crystal, case, theory, remark, result
a Si dangling bond (backed by three N) near the interface of Si3N4 on the polar faces of GaN, "5.1 Å into the amorphous Si3N4 from interface 2, the N face, (000-1), of GaN against Si3N4, total charge 0, reaction: Si• + H2 → Si-H + H", r²SCAN+rVV10, one path at one site in one model; not checked against measurements, activation barrier in the forward direction 0.39 eV; reverse barrier 0.12 eV; reaction energy ΔE_r (E_FS − E_IS) 0.27 eV
an O vacancy near the interface of amorphous Al2O3 on amorphous In3GaZn2O8, "2.4 Å into the amorphous In3GaZn2O8 from interface 2, total charge +2, reaction: H in the O vacancy + H on a nearby anion → the vacancy + H2", hybrid DFT (HSE06), one path at one site in one model; not checked against measurements, activation barrier in the forward direction 1.12 eV; reverse barrier 0.38 eV; reaction energy ΔE_r (E_FS − E_IS) 0.74 eV
DB_Si (Ge2Si back-bond configuration) near the Si0.75Ge0.25(001)/SiO2/HfO2 interface (Si0.75Ge0.25 at the in-plane lattice constant of Si), "0.6 Å into the Si0.75Ge0.25 from interface 4, the lower (001) face of Si0.75Ge0.25 against SiO2, total charge 0, reaction: Si• + HCl → Si-Cl + H", DFT (r2SCAN), "one path at one site in one model; a route with other bond changes is lower; the released atom ends up bonded, not free; not checked against measurements", activation barrier in the forward direction 0.38 eV; reverse barrier 0.82 eV
SiO2 on Si0.75Ge0.25(001) with the in-plane lattice parameter of the Si0.75Ge0.25 fixed to that of Si, "Si dangling bond (backed by two Si and one Ge, a centre of the Pb family) near the interface, 0.9 Å into the Si0.75Ge0.25 from interface 1, total charge 0, reaction: Si-H → bare Si + H on a nearby anion", DFT (r2SCAN), one path at one site in one model; the same calculation in HSE06 missed its lab check, activation barrier in the forward direction 2.01 eV; reverse barrier 0.03 eV; reaction energy ΔE_r (E_FS − E_IS) 1.98 eV
regular Si-Si bond near the interface of SiO2 on relaxed Si0.25Ge0.75(001), "0.7 Å into the Si0.25Ge0.75 from interface 2, total charge 0, reaction: Si-Si + H2 → Si-H + H-Si", r²SCAN+rVV10, one path at one site in one model; a route with other bond changes is lower; not checked against measurements, activation barrier in the forward direction 1.57 eV; reverse barrier 1.95 eV
an O vacancy near the interface of amorphous SiO2 on amorphous InGaZnO4 (model 2), "1.8 Å into the amorphous SiO2 from interface 1, total charge 0, reaction: Si-Si + H2O → Si-OH + H-Si", RPBE, "one path at one site in one model; the bonds that change differ from those named; may include a change elsewhere in the stack; more than one step, with one saddle converged; not checked against measurements", activation barrier in the forward direction 0.57 eV; reverse barrier 1.97 eV
Si2N2O layer on Si(001), "Si dangling bond (backed by three Si, a centre of the Pb family) near the interface, 0.8 Å into the Si from interface 1, total charge 0, reaction: Si• + H2 → Si-H + H", LC-ωPBE, "one path at one site in one model; the released atom ends up bonded, not free; an end point may not be fully relaxed; the same calculation in HSE06 missed its lab check", activation barrier in the forward direction 0.87 eV
regular Hf-O bond near the interface of monoclinic HfO2(001) on amorphous SiO2, "0.3 Å into the monoclinic HfO2 from interface 1, total charge 0, reaction: Hf-O + H2 → Hf-H + H-O", r²SCAN+rVV10, one path at one site in one model; not checked against measurements, activation barrier in the forward direction 1.69 eV; reverse barrier 0.53 eV; reaction energy ΔE_r (E_FS − E_IS) 1.17 eV
Si dangling bond with two C back-bonds and one N back-bond near the nitridated SiO2/4H-SiC(11-20) interface, "0.6 Å into the 4H-SiC from interface 2, total charge 0, reaction: Si-H → bare Si + H in a nearby bond", HISS, one path at one site in one model; the bonds that change differ from those named; the same calculation in HSE06 missed its lab check, activation barrier in the forward direction 3.45 eV; reverse barrier 0.60 eV; reaction energy ΔE_r (E_FS − E_IS) 2.85 eV
regular Al-O bond near the interface of orthorhombic Hf0.5Zr0.5O2(100) on amorphous Al2O3, "1.1 Å into the amorphous Al2O3 from interface 1, total charge 0, reaction: Al-O + H2 → Al-H + H-O", hybrid DFT (HSE06), one path at one site in one model; not checked against measurements, activation barrier in the forward direction 0.59 eV; reverse barrier 0.45 eV; reaction energy ΔE_r (E_FS − E_IS) 0.14 eV
Si dangling bond bonded to two O atoms and one Si atom near the interface between SiO2 and Si(110), "1.4 Å into the amorphous SiO2 from interface 1, total charge 0, reaction: Si-H → bare Si + H on a nearby anion", RPBE, one path at one site in one model; the same calculation in HSE06 missed its lab check, activation barrier in the forward direction 3.13 eV; reverse barrier 0.85 eV; reaction energy ΔE_r (E_FS − E_IS) 2.27 eV
a-Al2O3/a-InGaZnO4 interface with a nearby oxygen vacancy, "6.4 Å into the amorphous InGaZnO4 from interface 1, total charge +1, reaction: H in the O vacancy → the vacancy + H on a nearby anion", hybrid DFT (HSE06), one path at one site in one model; an end point may not be fully relaxed; may include a change elsewhere in the stack; the path dips below its start; not checked against measurements, activation barrier in the forward direction 0.96 eV